formula, system, method, remark, "log10 of the equilibrium site occupancy (fraction of sites) by the intact molecule at 250 °C, neglecting reactions"
"methylated amorphous SiO2 (a model of SiOCH), with 2.8 Si-CH3 and 1.4 OH per nm²", "bis(ethylcyclopentadienyl)ruthenium adsorbed on a full inhibitor layer of (dimethylamino)trimethylsilane (bound by SiMe3(NMe2) + H* → SiC3H9* + C2H7N; 0.7 per nm²), 1.45 nm² cell, gas at 10 Pa", transition-state theory on rev-vdW-DF2//r2SCAN+rVV10, not checked against measurements; one patch of a glass that a learned potential made; the slab may have a lower form; with estimated vibrations, -8.8